Computed values

substitutional O atom in the topmost atomic layer of the stepped Ir(211) surface, optimized geometry has O off its nominal site / RPBE on rescaled rev-vdW-DF2 geometries (remark: the same calculation in rev-vdW-DF2 missed its lab check on pure metals) / E$_{f}$(O_Ir) referenced to H$_{2}$O(g) − H$_{2}$(g) and solid Ir: 0.76 eV / energy of the impurity at this site relative to the same kind of site 4.6 Å deep (negative means more stable here): -3.64 eV
gas-phase dissociation CF2=CFCH=CH2 → CH2CHCFCF + F, parent molecule: 1,1,2-trifluoro-1,3-butadiene / ωB97M-V//ωB97X-D3(BJ) (remark: not checked against measurements) / D_0: 5.56 eV
clean (2 × 1) Si(001) surface, band of the scissor of BH2 bonded to Si (one mode per cell) at the reacting site after the step BH3(g) → BH2* + H* (at the two atoms of one dimer (bare Si and bare Si)), supercell cross-section 2.4 nm² / rev-vdW-DF2 (remark: the product may have lower forms) / harmonic frequency: 1070 1/cm
polar o-phase (Pca21) HfO$_{2}$ (011) film with 8 layers of metal ions and vacuum on both sides, polar axis along c, 2 H$_{2}$O adsorbed on each surface per 37 Å² cell / r2SCAN+rVV10 (remark: not checked against measurements) / parent bulk phase energy with the monoclinic (P21/c) bulk set to zero: 44.8 meV per cation
rearranged NH$_{2}$/NH-terminated amorphous Si$_{3}$N$_{4}$ after replacement of 1.7 NH$_{2}$/nm² with Br, 1.16 nm^2 surface supercell / HSE06//r2SCAN+rVV10 (remark: one patch of a glass that a learned potential made) / vacuum potential energy step change from the unmodified surface, relative to the deep-slab potential: 0.62 eV
monoclinic HfO2(010) between W(110) electrodes with 5.6 more O per nm², W atom (bonded to 1 Cl at 2.58 Å and 10 W at 2.59 to 3.21 Å; bonded to the added Cl; in the electrode's outer plane) at Cl on O's site (2.1 Å into the monoclinic HfO2(010) from the electrode's outer plane) in a stack / PBEsol ΔSCF on r2SCAN geometries (remark: atoms' shifts narrowly missed their lab check; one small model of the interface; includes a wider rearrangement of the stack; atoms move off their sites) / defect-induced shift in the W 4f binding energy of the same atom: -0.43 eV / W 4f binding-energy shift excluding final-state screening, vs. the same atom with no defect: -0.48 eV / core-hole screening contribution to the W 4f shift with respect to the same atom in the absence of the defect: 0.05 eV
gas-phase oxidative addition Mo(CH2CHCH2)Cp(CO) + HCl → MoH(CH2CHCH2)CpCl(CO) / ωB97X-D3(BJ) / q$_{Hirshfeld}$(Mo) in the first reactant: 0.43 e / reacting Cl-H bond distance in reactant 2: 1.28 Å / Mayer bond order (MBO) of the reactive Cl–H bond in the second reactant: 0.99 / Cl Hirshfeld charge (reactant 2): -0.13 e
Si–O bond cleavage in SiH(OH)$_{2}$–OSiH$_{3}$ (HSQ cluster model) by H$_{3}$PO$_{4}$ in aqueous solution, microsolvated by 3 extra waters, 1 mol/L etchant, associative route, not the most favorable path found / r2SCAN-D4/SMD//B3LYP-D4 (remark: this method missed its lab check) / Gibbs free energy of activation ΔG‡ at 25 °C for the greatest climb from the reactants or any previously reached minimum: 58.3 kJ/mol
Mg in fcc Cu at the Σ = 11 symmetric tilt boundary, GB plane (113), rotation axis [1-10], one solute per 0.85 nm² of GB, occupying the most loosely packed Cu site / r2SCAN (remark: this method missed its lab check) / segregation energy relative to a substitutional site in bulk Cu (negative = favorable segregation): -0.24 eV
amorphous indium gallium zinc oxide with an atomic ratio of In:Ga:Zn = 4:1:1, O atom (of a hydroxyl; neighbours In at 2.11 Å (which has 5 O), Zn at 2.12 Å (4 O), Zn at 2.42 Å (5 O); H at 0.985 Å; 0.99 Å from the defect) at interstitial H (charge -1; as a hydroxyl; nearest metals Zn at 2.3 Å, Ga at 2.5 Å, In at 2.5 Å, Zn at 2.7 Å and Ga at 2.8 Å) / HSE06 on r2SCAN geometries (remark: such values missed their lab check; a learned potential made the glass; it may ionize in a larger cell; metals trap two of the electrons, and in HSE06 such forms are almost never as stable as charge +1) / ¹⁷O QCC (C_Q): -5.19 MHz / η (EFG): 0.86
alpha-Al$_{2}$O$_{3}$ (space group No. 167), P on the Al site (P$_\text{Al}$), charge -3, spin 1/2, about C1 symmetry, nucleus: P with 2 O at 1.87 to 1.94 Å, part of the defect and with the most spin / DD-PBE0 on HSE06 geometries (remark: this charge is never the stable one) / spin density integrated over the atom's Voronoi cell: 0.584 electrons
gaseous SnF4(SMe2)⁻, doublet, anion of: (dimethyl sulfide)tetrafluorotin / ωB97X-D3(BJ) / highest fluorine atomic spin population (Hirshfeld): 0.13 / Hirshfeld spin population on the dimethyl sulfide ligand: 0.08
V_O–2H complex near the interface of a-Al$_{2}$O$_{3}$ on a-InGaZnO$_{4}$, at a depth of 6.6 Å in amorphous InGaZnO$_{4}$ from interface 2 / r2SCAN (remark: one site in one model; a lower structure may be missing; the passivant doesn't stay bonded at the defect; a nearby site is lower; a lower state of another sort isn't counted; an unsure charge correction; includes a wider rearrangement of the stack; not checked against measurements) / E$_{bind}$ (>0 if bound) with respect to 2 separate H_i at 4.7 Å inside a-InGaZnO$_{4}$, E$_{F}$ at the a-InGaZnO$_{4}$ valence-band maximum: -0.91 eV / binding energy of 2 H atoms relative to separate interstitials 4.7 Å into amorphous InGaZnO$_{4}$ (positive if bound), Fermi level in the middle of the amorphous InGaZnO$_{4}$ band gap: -0.91 eV / E$_{B}$ (bound if positive) relative to 2 separate interstitial H atoms at 4.7 Å in a-InGaZnO$_{4}$, for E$_{F}$ = E$_{CBM}$(a-InGaZnO$_{4}$): -0.91 eV
Ni$_{2}$Si (space group No. 62), Cl on the Ni site (Cl$_\text{Ni}$), 4c Ni position, closest atom Si at 2.32 Å / RPBE + defect scattering theory (remark: not checked against measurements) / orientationally averaged specific residual resistivity (dilute limit): 35.0 μΩ cm per at.%
gaseous MoSCl2, name: dichlorosulfidomolybdenum / ωB97X-D3(BJ) / E$_{ZPE}$: 0.110 eV
gas-phase ion-pair formation e⁻ + Hf(MeCp)(NMe2)3 → Hf(NMe2)3⁺ + MeCp⁻ + e⁻ / ωB97M-V//ωB97X-D3(BJ) (remark: not checked against measurements) / thermochemical reaction threshold ΔE(0 K): 8.05 eV
gaseous Ge(OH)4, name: tetrahydroxygermane / ωB97M-V//ωB97X-D3(BJ) (remark: not checked against measurements) / IE_v: 11.93 eV / IE_ad: 10.94 eV / electron affinity E(optimized neutral) − E(optimized anion): 0.01 eV / vertical electron detachment energy of the anion: 2.16 eV
aqueous conversion of [TeO2(OH)4]²⁻ (octahedral, singlet) to [TeO4]²⁻ (tetrahedral, singlet), any H2O consumed or released counted as liquid water / LC-ωPBE-D3(BJ)/SMD//B3LYP-D4 with no outer waters (remark: not checked against measurements) / standard-state Gibbs free energy change (25 °C): -13.5 kJ/mol
perovskite CaTiO$_{3}$ with 2 substitutional Sc_Ti and 1 V_O in 8 formula units, lowest-energy configuration found, zero stress, space group P1, pseudocubic axes with a ≤ b ≤ c / PBEsol (remark: not checked against measurements) / length of lattice vector a: 3.825 Å / unit-cell edge length b: 3.828 Å / unit cell parameter c: 3.903 Å / unit-cell volume per formula unit (V/Z): 57.14 Å3 / mean interoctahedral B–X–B bond angle: 151.1 ° / largest departure of a unit-cell angle from 90°: 0.4 °
Co solute at the Rh Σ5(210)[001] STGB (fcc), on Rh sites, solute coverage 3.1 atoms/nm² / PBEsol + Landauer transport (remark: the same calculation in r2SCAN missed its lab check on pure metals' clean boundaries; what a magnetic solute adds depends strongly on the functional; may not be converged) / solute-induced increase in specific grain boundary resistance: 0.082 fΩ m² / RA product: 0.400 fΩ m² / ⟨R⟩, average electron reflection probability: 48.3 % / Landauer conductance divided by cross-sectional area: 1.210 ×10¹⁵ S/m²
Si$_{0.5}$Ge$_{0.5}$(100) with each Si–Ge dimer capped by OH at Si and H at Ge, alternating sides along the row, etch step (*Ge)(*GeH)(*Si)Si(OH) + HF(g) + H2O(g) → (*Ge)(*GeH)(*Si)SiF + H2O(g) + H2O(g) (HF replacing OH, with H2O as the proton's relay), initial d(Si–O) = 1.66 Å, d(Si–Si) = 2.36 Å, d(Si–Ge) = 2.40 and 2.47 Å at the reacting Si, 1.66 Å bond cleaved, 1.22 nm² supercell / r2SCAN+rVV10 (remark: one random arrangement of the alloy; the saddle covers only part of the step; so low a frequency is only rough) / lower bound for the imaginary wavenumber at the transition state: 104 1/cm
BAs (space group No. 216), (112) antiphase boundary, mean value for two symmetry-inequivalent boundaries / r2SCAN (remark: not checked against measurements) / fault energy per unit area: 746 mJ/m²
benzotriazole adsorbed on TiN(111), with a full layer of O in the places of the next N, and H on one O in three, coverage 1.08 per nm², intact / r2SCAN+rVV10 (remark: an idealized termination) / net atoms-in-molecules (Bader) charge on the adsorbate: 0.04 e / adsorbate-induced work function change: 0.11 eV
perovskite-phase SrTiO$_{3}$, (001) film clamped to the lattice of SrRuO3, space group Cc, pseudocubic axes a ≤ b / r2SCAN+rVV10 (remark: not checked against measurements; its symmetry isn't settled) / length of lattice vector a: 3.910 Å / unit-cell edge length b: 3.910 Å / unit cell parameter c: 3.885 Å / unit-cell volume per formula unit (V/Z): 59.38 Å3 / mean interoctahedral B–X–B bond angle: 172.8 °